Simulation summary

r²SCAN+U gives B3CoLaO7 (space group #67) a bulk modulus of 204 GPa.